α-PbO (space group P4/nmm), sheet, 2 layers by r²SCAN+rVV10 → ionization potential (IP) 4.48 eV